Relaxed structures from a DFT study of an As vacancy near the interface of HfO2 on Ga-terminated GaAs(001)

They can include metastable forms and reference structures, such as a clean host or a free molecule. Learned potentials proposed many of the starting structures, and made any amorphous part.

A periodic cell (As39Ga48H2Hf38O87, charge -4, net moment 1 μB), relaxed in r2SCAN:
214
Lattice="11.3358 0 0 0 11.3358 0 0.2078 -0.655 27.7449" pbc="T T T"
Ga 3.354 10.831 0.234
Ga 8.293 0.369 0.254
Ga 5.485 8.303 0.306
Ga 11.086 3.067 0.419
Ga 5.906 2.668 0.454
Ga 2.502 5.538 0.505
Ga 0.388 8.147 0.597
Ga 8.681 5.581 0.79
As 7.183 9.77 1.544
As 4.339 1.257 1.643
As 9.938 1.376 1.739
As 4.181 6.859 1.794
As 1.68 9.778 1.771
As 1.35 4.065 1.948
As 7.121 4.162 1.925
As 10.11 7.039 2.02
Ga 0.141 11.234 3.09
Ga 5.776 11.151 3.114
Ga 2.995 2.668 3.229
Ga 8.558 8.504 3.221
Ga 8.578 2.742 3.287
Ga 5.602 5.493 3.329
Ga 2.799 8.244 3.369
Ga 0.133 5.62 3.487
As 1.49 1.277 4.561
As 7.162 1.258 4.587
As 7.1 7.019 4.589
As 4.345 9.751 4.582
As 10.038 9.889 4.577
As 9.967 4.131 4.699
As 4.132 4.186 4.759
As 1.644 6.796 4.956
Ga 5.712 2.744 5.935
Ga 2.925 -0.135 5.993
Ga 8.538 5.603 6.038
Ga 0.111 8.384 5.971
Ga 8.634 -0.055 6.053
Ga 0.276 2.873 6.082
Ga 5.657 8.323 6.133
Ga 1.784 4.425 7.188
As 4.378 1.29 7.394
As 10.083 1.39 7.414
As 4.157 6.798 7.352
As 9.958 7.058 7.421
As 7.166 9.83 7.391
As 7.129 4.159 7.456
As 1.506 9.808 7.464
Ga 2.999 2.917 8.627
Ga 0.21 5.577 8.606
Ga 5.787 -0.083 8.809
Ga 8.65 2.782 8.843
Ga 5.706 5.668 8.842
Ga 2.99 8.345 8.829
Ga 8.561 8.453 8.816
Ga 0.125 -0.037 8.858
As 1.652 1.437 10.153
As 10.093 4.269 10.205
As 1.487 6.945 10.239
As 7.198 1.337 10.263
As 4.384 4.155 10.292
As 7.187 7.053 10.291
As 4.38 9.854 10.261
As 9.971 9.853 10.251
Ga 0.233 2.832 11.537
Ga 2.983 -0.002 11.62
Ga 8.643 5.635 11.64
Ga 11.384 8.356 11.558
Ga 8.514 -0.135 11.724
Ga 5.817 2.784 11.678
Ga 2.909 5.539 11.678
Ga 5.782 8.478 11.716
As 1.532 9.765 12.849
As 10.127 1.386 12.864
As 7.221 4.268 13.122
As 4.345 7.019 13.056
As 4.418 1.399 13.161
As 1.537 4.115 13.239
As 9.977 7.038 13.156
As 7.082 9.827 13.33
Ga 11.184 10.923 14.046
Ga 8.64 2.671 14.217
Ga 2.774 8.323 14.356
Ga 5.587 5.498 14.469
Ga 0.285 5.833 14.454
Ga 3.283 2.989 14.625
Ga 6.033 0.347 14.668
Ga 8.709 8.518 14.669
O 7.604 1.324 14.917
O 9.845 9.97 14.959
O 1.634 6.997 15.069
O 4.306 4.395 15.337
H 3.289 9.241 15.518
O 0.599 -0.121 15.739
O 9.09 2.986 16.043
O 3.15 2.021 16.177
O 5.956 6.084 16.209
O 11.137 5.444 16.266
O 8.23 7.824 16.391
O 5.867 0.809 16.514
O 10.892 8.108 16.505
O 5.495 9.089 16.811
Hf 10.511 10.184 16.934
Hf 1.704 0.912 17.03
Hf 7.866 1.477 16.994
Hf 1.382 6.977 17.11
O 8.8 -0.175 17.21
O 0.785 2.752 17.157
O 3.455 7.23 17.156
O 3.373 -0.229 17.272
Hf 10.437 3.837 17.276
Hf 4.241 5.244 17.264
Hf 6.43 7.571 17.488
O 2.207 5.122 17.631
O 1.662 8.965 17.761
Hf 3.757 9.229 17.805
Hf 9.721 7.347 17.914
Hf 4.6 1.414 17.98
O 11.412 0.27 18.195
O 4.094 3.481 18.294
O 9.256 5.319 18.303
O 6.602 2.063 18.596
O 9.212 2.336 18.563
O 5.345 6.087 18.729
O 10.306 9.166 18.751
Hf 1.989 3.546 18.87
O 0.199 6.928 18.875
O 7.907 7.819 18.936
O 2.49 1.536 18.979
O 11.278 3.887 19.196
O 4.992 8.496 19.337
O 4.976 0.076 19.392
Hf 0.886 8.964 19.661
Hf 10.597 1.124 19.834
O 2.729 10.077 20.019
O 2.539 7.331 20.057
Hf 9.625 4.707 20.189
Hf 7.672 2.124 20.294
O 8.833 0.442 20.415
O 2.29 4.596 20.582
Hf 4.514 6.761 20.552
O 0.218 10.736 20.662
O 7.716 4.118 20.847
Hf 4.87 10.011 20.793
Hf 7.921 8.044 20.882
O 0.801 1.878 21.039
Hf 2.318 0.44 21.122
O 9.731 2.743 21.075
O 9.268 6.535 21.105
O 5.037 4.757 21.309
O 6.769 9.695 21.298
O 6.437 6.805 21.365
O 11.151 5.081 21.54
Hf 1.44 6.387 21.494
O 0.459 8.183 21.515
O 9.251 9.395 21.634
O 3.495 2.184 21.705
O 6.763 1.172 21.809
O 4.379 8.347 21.965
O 4.134 -0.087 22.178
Hf 8.076 -0.375 22.285
Hf 3.404 4.065 22.25
O 3.223 6.218 22.43
Hf 11.258 3.115 22.456
Hf 6.675 4.939 22.463
Hf 11.075 9.867 22.63
O 1.617 10.764 22.737
Hf 10.034 6.3 23.105
O 9.9 0.187 23.158
O 1.632 3.887 23.212
O 7.968 6.262 23.344
Hf 4.702 1.463 23.404
O 9.903 4.231 23.541
O 0.684 6.424 23.519
O 6.352 3.043 23.562
O 10.118 8.321 23.731
Hf 4.146 7.641 23.862
O 0.344 1.958 24.012
O 5.547 5.623 24.057
O 7.643 10.261 24.083
O 3.902 3.411 24.199
O 4.351 9.759 24.434
O 2.984 1.11 24.509
O 2.282 8.3 24.522
O 6.035 7.986 24.57
Hf 2.417 10.384 24.702
O 5.887 0.7 24.832
O 11.51 10.238 24.769
Hf 1.914 2.928 25.098
Hf 10.567 0.719 25.178
O 3.332 6.142 25.23
O 9.14 2.154 25.291
O 9.635 6.271 25.273
Hf 7.391 6.521 25.32
Hf 6.156 9.839 25.32
Hf 7.12 2.339 25.351
Hf 1.383 6.568 25.435
O 7.752 4.379 25.488
Hf 9.841 4.241 25.592
O 0.601 4.565 25.552
Hf 9.901 8.802 25.633
Hf 4.733 4.706 25.729
O 7.997 8.343 26.103
O 0.518 1.808 26.454
O 11.422 7.923 26.54
O 9.565 10.678 26.453
O 5.711 3.061 26.628
O 3.066 3.881 26.646
O 2.487 10.607 26.606
O 5.848 6.222 26.698
O 5.075 9.227 27.145
O 7.309 0.937 27.166
H 8.274 5.873 27.419
O 1.726 6.264 27.498
O 10.036 3.727 27.566

A periodic cell (As39Ga48H2Hf38O87, charge -3), relaxed in r2SCAN:
214
Lattice="11.3358 0 0 0 11.3358 0 0.2078 -0.655 27.7449" pbc="T T T"
Ga 8.342 0.383 0.278
Ga 5.539 8.31 0.29
Ga 3.396 10.843 0.254
Ga 11.109 3.057 0.418
Ga 5.982 2.7 0.505
Ga 2.531 5.518 0.495
Ga 0.441 8.143 0.619
Ga 8.736 5.58 0.822
As 7.237 9.775 1.546
As 4.381 1.288 1.663
As 10.002 1.371 1.777
As 4.24 6.838 1.765
As 1.725 9.786 1.806
As 1.385 4.052 1.95
As 7.25 4.139 2.026
As 10.184 7.017 2.067
Ga 5.835 11.18 3.094
Ga 0.244 -0.039 3.17
Ga 8.634 8.523 3.214
Ga 2.949 2.604 3.262
Ga 5.699 5.551 3.295
Ga 2.925 8.254 3.327
Ga 8.754 2.741 3.419
Ga 0.15 5.533 3.519
As 7.217 1.269 4.597
As 7.175 7.036 4.579
As 4.391 9.783 4.553
As 10.09 9.908 4.592
As 1.439 1.405 4.721
As 4.261 4.152 4.681
As 10.168 4.087 4.949
As 1.624 6.875 4.891
Ga 2.917 -0.117 5.927
Ga 5.781 2.727 5.972
Ga 8.58 5.604 6.036
Ga 0.1 8.421 6.045
Ga 5.777 8.429 6.043
Ga 8.665 -0.045 6.068
Ga 2.801 5.278 6.58
Ga 0.376 3.209 6.989
As 4.349 1.299 7.33
As 9.939 7.074 7.431
As 7.171 9.881 7.418
As 10.032 1.379 7.51
As 7.151 4.166 7.47
As 4.376 7.02 7.459
As 1.503 9.855 7.47
Ga 2.662 2.896 8.183
Ga 0.093 5.359 8.428
Ga 5.711 -0.063 8.819
Ga 8.522 8.446 8.837
Ga 11.4 -0.059 8.925
Ga 8.573 2.731 8.922
Ga 5.719 5.594 8.908
Ga 2.895 8.376 8.871
As 1.608 1.458 10.117
As 4.17 4.083 10.09
As 1.395 6.811 10.094
As 10.006 4.247 10.247
As 7.104 1.31 10.299
As 7.157 7.038 10.31
As 9.909 9.823 10.281
As 4.321 9.855 10.266
Ga 0.175 2.81 11.541
Ga 11.321 8.252 11.487
Ga 2.905 0 11.615
Ga 5.636 2.773 11.586
Ga 2.842 5.493 11.596
Ga 8.581 5.609 11.686
Ga 5.724 8.463 11.711
Ga 8.452 -0.152 11.755
As 1.455 9.698 12.777
As 10.078 1.367 12.868
As 4.271 6.976 12.982
As 7.096 4.222 13.07
As 4.333 1.397 13.153
As 1.487 4.115 13.221
As 9.938 7.008 13.167
As 7.016 9.802 13.333
Ga 11.135 10.875 14.021
Ga 8.566 2.661 14.202
Ga 2.743 8.308 14.309
Ga 5.527 5.508 14.444
Ga 0.258 5.829 14.477
Ga 5.984 0.354 14.637
Ga 3.227 3.006 14.623
Ga 8.662 8.506 14.663
O 7.58 1.281 14.9
O 9.787 9.961 14.949
O 1.625 6.983 15.069
O 4.261 4.406 15.322
H 3.313 9.232 15.422
O 0.555 -0.137 15.707
O 9.02 2.997 16.029
O 3.108 2.041 16.173
O 5.912 6.117 16.171
O 11.081 5.459 16.278
O 8.212 7.816 16.383
O 5.809 0.847 16.468
O 10.9 8.129 16.495
O 5.482 9.123 16.85
Hf 10.465 10.188 16.927
Hf 1.648 0.916 16.994
Hf 7.815 1.469 16.988
O 0.747 2.764 17.119
Hf 1.402 7.014 17.113
O 3.313 -0.224 17.187
O 8.747 -0.179 17.203
O 3.467 7.267 17.193
Hf 10.391 3.83 17.266
Hf 4.221 5.258 17.253
Hf 6.396 7.576 17.493
O 2.19 5.137 17.616
O 1.676 8.984 17.783
Hf 4.544 1.39 17.944
Hf 9.719 7.33 17.882
Hf 3.771 9.306 17.885
O 11.366 0.285 18.172
O 4.071 3.476 18.269
O 9.247 5.312 18.312
O 6.545 1.987 18.622
O 9.162 2.337 18.562
O 5.351 6.053 18.72
O 10.285 9.161 18.738
Hf 1.978 3.547 18.84
O 0.199 6.939 18.864
O 7.907 7.795 18.921
O 2.466 1.526 18.951
O 4.917 -0.123 19.221
O 11.26 3.851 19.186
O 5.024 8.447 19.365
Hf 0.86 8.952 19.657
Hf 10.597 1.135 19.836
O 2.717 10.053 20.032
O 2.547 7.31 20.064
Hf 9.627 4.7 20.194
Hf 7.661 2.118 20.284
O 8.837 0.446 20.423
Hf 4.524 6.737 20.544
O 2.291 4.578 20.57
O 0.214 10.735 20.66
O 7.718 4.108 20.843
Hf 4.881 9.981 20.8
Hf 7.926 8.034 20.864
Hf 2.305 0.416 21.136
O 0.802 1.866 21.051
O 9.736 2.742 21.084
O 9.274 6.53 21.112
O 5.05 4.733 21.317
O 6.78 9.688 21.297
O 6.448 6.791 21.369
O 11.162 5.077 21.54
Hf 1.456 6.379 21.5
O 0.459 8.17 21.523
O 9.255 9.383 21.639
O 3.495 2.162 21.703
O 6.743 1.157 21.798
O 4.384 8.335 21.965
O 4.153 -0.089 22.154
Hf 3.405 4.043 22.232
Hf 8.085 -0.38 22.278
O 3.238 6.2 22.436
Hf 11.266 3.113 22.458
Hf 6.688 4.932 22.461
Hf 11.079 9.855 22.638
O 1.628 10.741 22.748
Hf 10.05 6.303 23.105
O 9.91 0.176 23.168
O 1.644 3.881 23.219
O 7.987 6.251 23.347
Hf 4.729 1.454 23.404
O 0.698 6.421 23.534
O 6.382 3.034 23.585
O 9.923 4.236 23.555
O 10.127 8.321 23.75
Hf 4.16 7.631 23.861
O 0.356 1.954 24.019
O 5.574 5.62 24.065
O 7.642 10.282 24.082
O 3.925 3.4 24.195
O 4.363 9.761 24.431
O 2.998 1.098 24.506
O 2.304 8.291 24.54
O 6.048 7.987 24.566
Hf 2.429 10.378 24.721
O 0.189 10.229 24.786
O 5.891 0.711 24.868
Hf 1.934 2.917 25.093
Hf 10.578 0.714 25.177
O 3.355 6.127 25.237
O 9.156 2.156 25.305
O 9.648 6.278 25.291
Hf 7.409 6.525 25.31
Hf 6.168 9.84 25.316
Hf 7.139 2.341 25.377
Hf 1.407 6.559 25.443
O 7.776 4.387 25.514
Hf 9.861 4.245 25.599
O 0.626 4.562 25.57
Hf 4.761 4.697 25.725
Hf 9.926 8.792 25.655
O 8.01 8.348 26.107
O 0.538 1.798 26.46
O 9.592 10.675 26.475
O 3.096 3.864 26.649
O 11.444 7.908 26.575
O 2.523 10.598 26.628
O 5.76 3.084 26.684
O 5.873 6.229 26.698
O 7.358 0.959 27.211
O 5.111 9.241 27.165
H 8.292 5.881 27.491
O 1.778 6.268 27.517
O 10.066 3.726 27.58

A periodic cell (As39Ga48H2Hf38O87, charge -3), relaxed in r2SCAN:
214
Lattice="11.3358 0 0 0 11.3358 0 0.2078 -0.655 27.7449" pbc="T T T"
Ga 3.385 10.838 0.226
Ga 8.324 0.347 0.252
Ga 5.54 8.303 0.275
Ga 11.106 3.023 0.4
Ga 5.941 2.656 0.452
Ga 2.546 5.513 0.481
Ga 0.431 8.116 0.599
Ga 8.74 5.555 0.792
As 7.233 9.748 1.547
As 4.371 1.257 1.665
As 9.973 1.341 1.754
As 4.247 6.842 1.759
As 1.713 9.767 1.764
As 1.381 4.038 1.921
As 7.212 4.115 1.931
As 10.169 6.999 2.045
Ga 5.833 11.144 3.103
Ga 0.168 11.194 3.103
Ga 2.952 2.631 3.218
Ga 5.751 5.551 3.24
Ga 8.624 8.486 3.217
Ga 8.64 2.697 3.331
Ga 2.936 8.285 3.293
Ga 0.142 5.513 3.471
As 1.53 1.201 4.584
As 7.197 1.224 4.608
As 4.388 4.09 4.6
As 7.208 6.99 4.603
As 4.401 9.761 4.575
As 10.088 9.836 4.615
As 10.04 4.064 4.786
As 1.611 6.903 4.806
Ga 3.031 -0.125 6.058
Ga 8.63 -0.126 6.066
Ga 0.205 2.597 6.147
Ga 5.738 2.608 6.064
Ga 8.582 5.545 6.107
Ga 0.128 8.382 6.104
Ga 5.797 8.392 6.054
Ga 3.053 5.421 6.211
As 7.168 9.835 7.447
As 10.004 1.265 7.501
As 4.168 1.463 7.502
Ga 1.493 4.114 7.468
As 7.123 4.134 7.489
As 4.413 6.999 7.496
As 10.021 6.964 7.503
As 1.518 9.843 7.495
Ga 5.666 -0.002 8.761
Ga 8.598 2.738 8.897
Ga 0.135 5.471 8.914
Ga 2.919 8.388 8.901
Ga 8.566 8.415 8.863
Ga 0.149 -0.025 9.003
Ga 5.696 5.53 9.005
As 1.704 1.583 10.029
As 4.131 4.034 10.137
As 7.113 1.324 10.279
As 1.484 6.941 10.317
As 7.157 7.045 10.322
As 9.934 9.839 10.289
As 4.344 9.887 10.27
As 9.976 4.19 10.36
Ga 2.882 0.072 11.564
Ga 0.239 2.742 11.567
Ga 5.666 2.832 11.598
Ga 11.347 8.362 11.607
Ga 8.457 -0.133 11.745
Ga 2.955 5.495 11.695
Ga 8.564 5.636 11.727
Ga 5.74 8.496 11.732
As 1.505 9.794 12.849
As 10.075 1.374 12.888
As 4.364 1.406 13.144
As 7.121 4.238 13.113
As 4.317 7.033 13.073
As 1.512 4.106 13.244
As 9.95 7.025 13.186
As 7.042 9.829 13.345
Ga 11.143 10.919 14.058
Ga 8.582 2.675 14.218
Ga 2.742 8.341 14.359
Ga 5.553 5.506 14.478
Ga 0.274 5.816 14.465
Ga 3.25 2.989 14.633
Ga 5.984 0.364 14.662
Ga 8.676 8.516 14.678
O 7.57 1.312 14.919
O 9.812 9.961 14.972
O 1.607 7.007 15.066
O 4.275 4.399 15.342
H 3.25 9.252 15.531
O 0.57 -0.129 15.746
O 9.049 2.992 16.043
O 3.127 2.021 16.189
O 5.941 6.078 16.214
O 11.116 5.442 16.279
O 8.214 7.817 16.395
O 5.834 0.813 16.514
O 10.878 8.107 16.513
O 5.479 9.083 16.807
Hf 10.484 10.18 16.945
Hf 1.684 0.902 17.03
Hf 7.837 1.472 16.994
Hf 1.366 6.975 17.108
O 8.774 -0.177 17.221
O 0.759 2.742 17.157
O 3.439 7.225 17.156
O 3.356 -0.233 17.283
Hf 10.411 3.827 17.275
Hf 4.226 5.242 17.266
Hf 6.417 7.568 17.489
O 2.19 5.117 17.624
O 1.648 8.96 17.768
Hf 3.742 9.222 17.801
Hf 9.71 7.336 17.915
Hf 4.576 1.417 17.986
O 11.395 0.262 18.203
O 4.078 3.48 18.3
O 9.244 5.311 18.309
O 6.585 2.058 18.6
O 9.194 2.331 18.572
O 5.334 6.087 18.733
O 10.289 9.158 18.761
Hf 1.972 3.542 18.858
O 0.192 6.924 18.883
O 7.898 7.812 18.937
O 2.469 1.532 18.983
O 11.266 3.875 19.198
O 4.989 8.5 19.336
O 4.953 0.095 19.417
Hf 0.871 8.959 19.66
Hf 10.594 1.126 19.84
O 2.723 10.067 20.026
O 2.544 7.323 20.058
Hf 9.627 4.704 20.191
Hf 7.663 2.123 20.29
O 8.828 0.445 20.427
Hf 4.517 6.763 20.548
O 2.282 4.586 20.58
O 0.213 10.732 20.669
O 7.716 4.115 20.841
Hf 4.871 10.009 20.791
Hf 7.927 8.047 20.878
Hf 2.324 0.435 21.116
O 0.8 1.869 21.05
O 9.731 2.744 21.087
O 9.272 6.535 21.107
O 5.042 4.755 21.307
O 6.772 9.696 21.301
O 6.443 6.808 21.367
O 11.156 5.081 21.547
Hf 1.451 6.385 21.492
O 0.459 8.175 21.522
O 9.254 9.394 21.643
O 3.511 2.173 21.698
O 6.753 1.173 21.822
O 4.385 8.346 21.97
O 4.135 -0.1 22.191
Hf 3.405 4.057 22.229
Hf 8.079 -0.375 22.283
Hf 6.685 4.949 22.444
O 3.231 6.211 22.432
Hf 11.265 3.115 22.454
Hf 11.083 9.862 22.63
O 1.622 10.761 22.743
Hf 10.049 6.303 23.099
O 9.909 0.184 23.167
O 1.646 3.878 23.218
O 7.987 6.258 23.341
Hf 4.727 1.459 23.385
O 0.698 6.42 23.529
O 6.381 3.056 23.575
O 9.918 4.234 23.553
O 10.126 8.317 23.739
Hf 4.169 7.637 23.859
O 0.35 1.961 24.02
O 5.572 5.636 24.055
O 7.659 10.271 24.091
O 3.926 3.409 24.187
O 4.369 9.758 24.444
O 3 1.109 24.505
O 2.308 8.292 24.532
O 6.058 7.996 24.572
Hf 2.435 10.383 24.696
O 5.9 0.71 24.837
O 0.19 10.223 24.779
Hf 1.936 2.912 25.085
Hf 10.576 0.705 25.164
O 3.36 6.126 25.236
O 9.156 2.15 25.311
Hf 7.141 2.344 25.342
O 9.648 6.277 25.285
Hf 7.411 6.527 25.303
Hf 6.176 9.853 25.317
Hf 1.413 6.557 25.429
O 7.773 4.386 25.509
Hf 9.864 4.245 25.589
O 0.625 4.561 25.566
Hf 9.928 8.781 25.642
Hf 4.766 4.692 25.705
O 8.017 8.34 26.117
O 0.547 1.779 26.453
O 9.592 10.663 26.464
O 5.747 3.057 26.647
O 3.105 3.859 26.644
O 11.448 7.898 26.562
O 2.513 10.607 26.609
O 5.879 6.221 26.695
O 7.32 0.898 27.184
O 5.108 9.239 27.167
H 8.311 5.868 27.468
O 1.781 6.253 27.51
O 10.08 3.705 27.569

A periodic cell (As39Ga48H2Hf38O87, charge -3), relaxed in r2SCAN:
214
Lattice="11.3358 0 0 0 11.3358 0 0.2078 -0.655 27.7449" pbc="T T T"
Ga 8.293 0.361 0.247
Ga 3.351 10.814 0.238
Ga 5.484 8.293 0.3
Ga 5.897 2.66 0.446
Ga 11.08 3.067 0.41
Ga 2.502 5.532 0.497
Ga 0.383 8.136 0.591
Ga 8.664 5.575 0.788
As 7.18 9.764 1.541
As 4.333 1.249 1.641
As 9.938 1.369 1.73
As 4.18 6.851 1.796
As 1.681 9.748 1.787
As 1.346 4.063 1.943
As 7.098 4.159 1.928
As 10.102 7.031 2.015
Ga 5.773 11.146 3.1
Ga 0.131 11.215 3.068
Ga 2.996 2.673 3.211
Ga 8.556 8.498 3.208
Ga 8.562 2.73 3.262
Ga 5.59 5.492 3.338
Ga 2.813 8.223 3.381
Ga 0.139 5.624 3.471
As 1.496 1.254 4.529
As 7.154 1.255 4.577
As 7.108 7.014 4.587
As 4.345 9.757 4.583
As 10.033 9.883 4.568
As 9.947 4.135 4.66
As 4.12 4.175 4.766
As 1.631 6.791 4.964
Ga 5.721 2.752 5.922
Ga 2.924 -0.133 5.996
Ga 8.615 -0.073 6.028
Ga 0.166 2.761 5.964
Ga 8.541 5.599 6.038
Ga 0.116 8.396 5.958
Ga 5.676 8.339 6.114
As 4.404 1.286 7.382
As 10.046 1.357 7.419
Ga 1.488 4.109 7.432
As 4.197 6.84 7.352
As 9.957 7.077 7.406
As 7.169 9.828 7.396
As 7.131 4.165 7.451
As 1.508 9.813 7.461
Ga 3.09 2.862 8.696
Ga 0.156 5.66 8.677
Ga 5.799 -0.08 8.814
Ga 8.638 2.788 8.841
Ga 5.731 5.694 8.833
Ga 3.013 8.371 8.821
Ga 8.57 8.462 8.822
Ga 0.127 -0.045 8.857
As 1.644 1.431 10.167
As 10.081 4.266 10.221
As 1.511 6.977 10.241
As 7.205 1.342 10.264
As 4.413 4.185 10.294
As 7.2 7.066 10.295
As 4.388 9.869 10.264
As 9.973 9.864 10.254
Ga 2.995 0.004 11.633
Ga 0.238 2.842 11.558
Ga 11.392 8.375 11.56
Ga 8.516 -0.128 11.735
Ga 5.831 2.793 11.678
Ga 2.911 5.546 11.681
Ga 8.649 5.657 11.656
Ga 5.789 8.489 11.719
As 10.129 1.394 12.866
As 1.538 9.778 12.851
As 4.349 7.028 13.045
As 7.229 4.277 13.121
As 4.423 1.418 13.153
As 1.544 4.133 13.238
As 9.991 7.055 13.156
As 7.085 9.835 13.332
Ga 11.188 10.931 14.049
Ga 8.644 2.678 14.224
Ga 2.789 8.334 14.36
Ga 5.593 5.516 14.467
Ga 0.293 5.85 14.463
Ga 3.289 3.003 14.625
Ga 6.034 0.358 14.665
Ga 8.713 8.528 14.676
O 7.607 1.328 14.909
O 9.847 9.98 14.951
O 1.648 7.01 15.067
O 4.317 4.407 15.323
H 3.32 9.261 15.498
O 0.598 -0.113 15.735
O 9.089 2.994 16.041
O 3.149 2.03 16.164
O 5.959 6.103 16.2
O 11.138 5.453 16.261
O 8.232 7.834 16.387
O 5.864 0.825 16.499
O 10.9 8.119 16.498
O 5.499 9.112 16.828
Hf 10.511 10.193 16.936
Hf 1.701 0.924 17.025
Hf 7.865 1.482 16.996
O 0.791 2.768 17.145
Hf 1.398 6.996 17.114
O 3.367 -0.219 17.246
O 8.797 -0.171 17.202
O 3.469 7.252 17.164
Hf 10.44 3.845 17.275
Hf 4.247 5.255 17.261
Hf 6.425 7.584 17.495
O 2.215 5.136 17.627
O 1.672 8.979 17.765
Hf 3.767 9.259 17.835
Hf 9.727 7.352 17.906
Hf 4.597 1.41 17.973
O 11.409 0.283 18.189
O 4.097 3.485 18.28
O 9.264 5.325 18.301
O 6.596 2.046 18.602
O 9.208 2.342 18.561
O 5.352 6.084 18.725
O 10.309 9.172 18.747
Hf 1.996 3.554 18.862
O 0.206 6.937 18.868
O 7.914 7.82 18.931
O 2.496 1.542 18.971
O 11.282 3.885 19.192
O 4.972 0.019 19.341
O 5.006 8.485 19.348
Hf 0.888 8.965 19.662
Hf 10.6 1.13 19.836
O 2.733 10.075 20.018
O 2.542 7.33 20.057
Hf 9.628 4.707 20.188
Hf 7.673 2.124 20.294
O 8.838 0.444 20.416
O 2.293 4.596 20.58
Hf 4.517 6.757 20.551
O 0.224 10.738 20.662
O 7.719 4.118 20.845
Hf 4.877 10.005 20.798
Hf 7.924 8.043 20.878
O 0.803 1.877 21.042
Hf 2.313 0.434 21.129
O 9.734 2.745 21.075
O 9.27 6.534 21.106
O 5.038 4.753 21.308
O 6.773 9.691 21.303
O 6.441 6.802 21.363
O 11.153 5.08 21.54
Hf 1.444 6.386 21.495
O 0.461 8.182 21.515
O 9.255 9.394 21.631
O 3.491 2.18 21.709
O 6.76 1.167 21.803
O 4.381 8.345 21.966
O 4.138 -0.086 22.172
Hf 3.405 4.062 22.248
Hf 8.078 -0.376 22.283
O 3.225 6.216 22.432
Hf 11.26 3.116 22.456
Hf 6.677 4.94 22.457
Hf 11.076 9.862 22.631
O 1.621 10.756 22.743
Hf 10.034 6.299 23.104
O 9.901 0.184 23.16
O 1.633 3.888 23.216
O 7.97 6.261 23.345
Hf 4.701 1.459 23.407
O 9.903 4.231 23.544
O 0.683 6.423 23.521
O 6.354 3.04 23.563
O 10.116 8.319 23.732
Hf 4.146 7.639 23.861
O 0.345 1.957 24.014
O 5.551 5.621 24.058
O 7.641 10.26 24.082
O 3.903 3.406 24.2
O 4.349 9.76 24.439
O 2.983 1.104 24.517
O 2.284 8.297 24.526
O 6.033 7.985 24.571
Hf 2.414 10.38 24.712
O 5.888 0.699 24.836
O 11.509 10.233 24.773
Hf 1.914 2.924 25.096
Hf 10.564 0.715 25.172
O 3.333 6.136 25.231
O 9.138 2.152 25.294
Hf 7.121 2.339 25.345
O 9.631 6.272 25.28
Hf 7.388 6.52 25.316
Hf 6.159 9.838 25.318
Hf 1.385 6.565 25.432
O 7.751 4.38 25.495
Hf 9.842 4.241 25.59
O 0.599 4.562 25.559
Hf 9.899 8.795 25.633
Hf 4.735 4.701 25.723
O 7.992 8.344 26.108
O 0.515 1.805 26.455
O 11.423 7.92 26.544
O 9.563 10.673 26.453
O 5.712 3.055 26.63
O 3.07 3.876 26.649
O 2.477 10.591 26.621
O 5.844 6.22 26.702
O 7.306 0.929 27.176
O 5.069 9.218 27.154
H 8.256 5.879 27.434
O 1.729 6.261 27.502
O 10.022 3.723 27.573
